Computed values

When the [1-100] symmetric tilt grain boundary with (11-22) boundary plane in hcp Ru (tension normal to the boundary at 0 K, lateral lattice fixed, 44-site bicrystal, minimum width 4.7 Å, boundary spacing 13 Å, 450 eV cutoff) is calculated with DFT-r2SCAN (remark: a rearranged structure's, as it gave way in part first, so it may depend much on the loading steps), the ½(σ_xx + σ_yy) at peak σ_zz, z along the loading normal, tension positive is 24.9 GPa and the shear stress on the boundary plane at the peak normal stress is 0.0 GPa. When a perfect crystal of WC-type TaN (pulled normal to (0001) at 0 K with the lateral lattice held and no shear, in its smallest cell, which allows no slip) is calculated with DFT-r2SCAN, the ½(σ_xx + σ_yy) at peak σ_zz, z along the loading normal, tension positive is 9.4 GPa. When interstitial O at the Σ5 (310)[001] symmetric tilt grain boundary in fcc Cu (coverage of 1 O per 0.20 nm² of grain boundary, strained in tension perpendicular to the boundary at 0 K without Poisson contraction, 40-site bicrystal supercell with a smallest lateral dimension of 3.6 Å and boundaries separated by 12 Å) is calculated with DFT-r2SCAN (remark: a rearranged structure's, as it gave way in part first, so it may depend much on the loading steps), the ½(σ_xx + σ_yy) at peak σ_zz, z along the loading normal, tension positive is 9.4 GPa and the shear stress on the boundary plane at the peak normal stress is 0.0 GPa.